DFT results

1. Rb2Cd2SbBi in P4mm, tetragonal: MVS (remark: doubtful) hole effective mass mh* harmonically averaged over directions 0.422 m₀
2. CH3Cl3Sn in Pnma, orthorhombic, pressure: 2 GPa: r²SCAN+D3(BJ) (remark: doubtful) hole effective mass mh* harmonically averaged over directions 1.208 m₀
3. In2Al3N5 in C2/m, monoclinic, ε_biax = +1% in the (001) plane: GGA-PBEsol hole effective mass mh* harmonically averaged over directions 0.587 m₀, energy difference ΔE with respect to the unstrained lattice 2.375 meV per atom, avg. in-plane stress (+ = tension) 3.851 GPa
4. C2H8IN in C2/m, at 3 GPa: rVV10 (remark: doubtful) hole effective mass mh* harmonically averaged over directions 2.694 m₀
5. Ga7AlSe5S3 in P3m1, trigonal, +6.75% [1-100]/[11-20] shear strain: r²SCAN+D3(BJ) hole effective mass mh* harmonically averaged over directions 0.423 m₀, energy difference ΔE with respect to the unstrained lattice 13.46 meV per atom, shear stress σs 2.746 GPa
6. C7H3F2N in P21/m, monoclinic, pressure: 1.5 GPa: r²SCAN+D3(BJ) (remark: doubtful) hole effective mass mh* harmonically averaged over directions 2.576 m₀
7. C9H11NO3 in P1, triclinic: HSEsol (remark: doubtful) hole effective mass mh* harmonically averaged over directions 6.486 m₀
8. MgHg2Te3 in Cc, monoclinic: TM hole effective mass mh* harmonically averaged over directions 0.152 m₀
9. zinc-blende cadmium monosulfide, +0.75% [110]/[001] shear strain: TASK hole effective mass mh* harmonically averaged over directions 0.440 m₀; vs measured: unstrained CdS (wurtzite, P63mc): hole mass 0.8 m_e
10. SnSiO3 in R3m, rhombohedral: HSE hole effective mass mh* harmonically averaged over directions 0.451 m₀
11. H3GaNF3 in Aem2, orthorhombic, ε_biax = +2.25% in the (010) plane: WC (remark: doubtful) hole effective mass mh* harmonically averaged over directions 3.140 m₀
12. LaAuO2 in Pnnm, orthorhombic, ε_biax = +0.5% in the (010) plane: HSE (remark: doubtful) hole effective mass mh* harmonically averaged over directions 0.703 m₀
13. Ge2Bi2Te5 in Cm, monoclinic: r²SCAN (remark: doubtful: the gap is so narrow that the bands may be inverted) hole effective mass mh* harmonically averaged over directions 0.282 m₀
14. C6H6N2O4S in Cc, at 4.5 GPa: GLLB-SC (remark: doubtful) hole effective mass mh* harmonically averaged over directions 2.307 m₀
15. C11H20N2Se3 in P1, triclinic: vdW-DF (remark: doubtful) hole effective mass mh* harmonically averaged over directions 5.385 m₀
16. trilithium niobate (Li3NbO4) in I-42m, tetragonal, using the Li3VO4 cell parameters: HSE (remark: doubtful) hole effective mass mh* harmonically averaged over directions 2.203 m₀
17. Ba3Mo2O9 in R-3m: GGA-PBEsol (remark: doubtful) hole effective mass mh* harmonically averaged over directions 2.183 m₀
18. LiAgC2 in P-6m2, -1.5% biaxial strain in the (0001) plane: r²SCAN hole effective mass mh* harmonically averaged over directions 1.260 m₀, energy difference ΔE with respect to the unstrained lattice 1.865 meV per atom, avg. in-plane stress (+ = tension) -1.030 GPa
19. Be3Cd3SeTe5 in P3m1, trigonal: SCAN+rVV10 hole effective mass mh* harmonically averaged over directions 0.356 m₀
20. Mg3Hg2Se5 in I-4m2, tetragonal, ε_biax = +0.75% in the (001) plane: r²SCAN hole effective mass mh* harmonically averaged over directions 0.403 m₀, energy difference ΔE with respect to the unstrained lattice 0.390 meV per atom, avg. in-plane stress (+ = tension) 0.311 GPa
21. GST-124 (GeSb2Te4), isolated sheet, uniaxial Δa/a0 = +2%, with a the shortest lattice vector: LDA (remark: doubtful: the gap is so narrow that the bands may be inverted) hole effective mass mh* harmonically averaged over directions 0.219 m₀
22. 15R-ZnS in R3m, +1.5% biaxial strain in the (0001) plane: r²SCAN hole effective mass mh* harmonically averaged over directions 0.446 m₀, energy difference ΔE with respect to the unstrained lattice 4.261 meV per atom, avg. in-plane stress (+ = tension) 2.367 GPa; vs measured: unstrained ZnS (phase not stated): hole mass 0.59 m_e
23. RbTe in P-62m, at 2 GPa: r²SCAN hole effective mass mh* harmonically averaged over directions 1.198 m₀
24. CdAlAsTe in R3m, rhombohedral: r²SCAN hole effective mass mh* harmonically averaged over directions 0.231 m₀, shear modulus (VRH average) 25.72 GPa, VRH-averaged elastic modulus E 66.69 GPa, second-order elastic constant C11 90.23 GPa, second-order elastic constant C12 33.53 GPa
25. KAg2PCl6 in R3, rhombohedral, ε_biax = +2% in the (0001) plane: WC (remark: doubtful) hole effective mass mh* harmonically averaged over directions 2.105 m₀
26. Na2O8IBr in I-4m2, tetragonal: LDA hole effective mass mh* harmonically averaged over directions 2.165 m₀
27. lithium ytterbium oxide (LiYbO2) in R-3m, rhombohedral: r²SCAN (remark: 4f levels left out) hole effective mass mh* harmonically averaged over directions 1.713 m₀
28. Al8PAs5Sb2 in R3m, rhombohedral, ε_biax = -1% in the (11-20) plane: GGA-PBEsol (remark: doubtful: the gap is so narrow that the bands may be inverted) hole effective mass mh* harmonically averaged over directions 0.273 m₀
29. InGaAl3P5 in R3m, rhombohedral: SCAN hole effective mass mh* harmonically averaged over directions 0.353 m₀
30. BaCdTiSe4 in P21/m, +1% biaxial strain in the (100) plane: EV93 hole effective mass mh* harmonically averaged over directions 1.267 m₀
31. CdI2-type hafnium(IV) sulfide, +2% axial strain in the [0001] direction: r²SCAN+D3(BJ) hole effective mass mh* harmonically averaged over directions 0.814 m₀, energy difference ΔE with respect to the unstrained lattice 0.757 meV per atom, σ_uniaxial (tensile > 0) 0.628 GPa
32. K2BaSnI6 in R3, rhombohedral, pressure: 1 GPa: HSE (remark: doubtful) hole effective mass mh* harmonically averaged over directions 1.591 m₀